Computed values

r2SCAN ΔSCF on r2SCAN+rVV10 geometries gives a C atom (in a molecule with no bond to the surface; bonded to 4 C) of intact adsorbed tBuCOOH on β-Si3N4(0001) with 6.0 NH2 and 6.0 NH per nm² (coverage 0.67 per nm²) (remark: not checked against measurements) a core-level C 1s binding-energy shift (relative to C bonded to 4 C in gaseous tBuCOOH) of -1.74 eV, an initial-state part of the C 1s shift (relative to C bonded to 4 C in gaseous tBuCOOH) of -0.87 eV and a final-state (screening) part of the C 1s shift (relative to C bonded to 4 C in gaseous tBuCOOH) of -0.87 eV.
optB86b-vdW on r2SCAN geometries predicts that N-site Zn (ZnN) in TiTaN2 (I41/amd, tetragonal) (ordered alloy) (remark: not checked against measurements) has a heat of solution of zinc (references: bulk Zn, N2) of 6.69 eV.
r2SCAN+rVV10//rev-vdW-DF2 predicts that an adlayer of atomic O on Al-terminated NiAl(100) (1.0 nm² cell) (remark: not checked against measurements) has an average formation energy per adsorbate at a coverage of 1.0 nm⁻², relative to gas-phase O2 of -4.33 eV.
r2SCAN ΔSCF on r2SCAN+rVV10 geometries gives a C atom (bonded to 3 H and Ga, and to Ta of the surface; one of 2 alike) of intact adsorbed GaMe3 on uncovered, distorted (100) face of TaN in its cubic phase (surface coverage 0.65 nm⁻²) (remark: not checked against measurements; the thin slab distorts; the surface is metastable, as it has a lower form; the slab is probably too thin, so it may be 0.4 eV off) a ΔBE(C 1s) vs. C bonded to 3 H and Ga in GaMe3(g) (adsorbate-free surface work function added) of -1.49 eV, an initial-state part of the C 1s shift (relative to C bonded to 3 H and Ga in gaseous GaMe3, after adding the adsorbate-free surface's work function) of 0.83 eV and a final-state (screening) part of the C 1s shift (relative to C bonded to 3 H and Ga in gaseous GaMe3, after adding the adsorbate-free surface's work function) of -2.32 eV.
harmonic transition-state theory on r2SCAN+rVV10//rev-vdW-DF2 gives the reaction Ir(C2H4)2(Cp)* → Ir(C2H4)(Cp)* + C2H4* on Ir(100) (remark: the same calculation in rev-vdW-DF2 missed its lab check on barriers; an adsorbate's ring lies on the surface, and has nearly left its metal) a log10(k_rev/s⁻¹) at 300 °C, per site at unit coverages of -32.3.
r2SCAN+rVV10 gives one NH3 molecule in amorphous SiO_x network with stoichiometry x = 1.5 (represented by Si44O66) (most stable site in a single supercell, center 2.34 Å from the nearest unperturbed host atom, shortest guest–host distance d(N–Si) = 2.04 Å, static) (remark: the glass is a bond-switching model) a highest harmonic vibrational wavenumber of the guest in the rigid glass of 3550 cm-1, a 2nd largest harmonic wavenumber of the guest species with the host immobilized of 3480 cm-1, a harmonic wavenumber ν̃ of the 3rd highest guest mode in a rigid glass matrix of 3390 cm-1, a rigid-host harmonic frequency ω of guest mode 4 (in descending order of frequency) of 1620 cm-1, a rigid-host harmonic frequency ω of guest mode 5 (in descending order of frequency) of 1620 cm-1 and a rigid-host harmonic frequency ω of guest mode 6 (in descending order of frequency) of 1290 cm-1.
PBEsol ΔSCF on r2SCAN geometries predicts that a Zr atom (bonded to 6 O at 2.08 to 2.25 Å and 1 N at 2.72 Å; 1.9 Å from the defect's centre; 2.7 Å into the amorphous ZrO2 from the electrode's outer plane) at an O vacancy (2.0 Å into the amorphous ZrO2 from the electrode's outer plane) in a stack of TiN(001)/amorphous ZrO2/TiN(001) with an excess of 5.2 O atoms nm⁻² (remark: atoms' shifts narrowly missed their lab check; one small model of the interface; includes a wider rearrangement of the stack; atoms move off their sites; the defect has rebonded away from its first site; a final state screened by an electron from the metal, up to 1 eV under the poorly screened one) has a defect-induced shift in the Zr 3d binding energy of the same atom of 0.08 eV, an initial-state term of ΔEB(Zr 3d) relative to the same atom in the defect-free model of 0.20 eV and a final-state (screening) contribution to the Zr 3d binding energy shift relative to the same atom in the defect-free structure of -0.12 eV.
r2SCAN+rVV10//rev-vdW-DF2 predicts that the reaction SiH3N(CH3)2* → N(CH3)2* + SiH3* on Ru/Si-terminated CsCl-type RuSi(110) precovered with 14.4 Si per nm² (0.97 nm² cell) (remark: the same calculation in rev-vdW-DF2 missed its lab check on clean surfaces' barriers) has an ETS − EIS, with the adsorbed reactant as initial state of 0.50 eV and a TS energy vs. gas-phase reactant of -0.21 eV.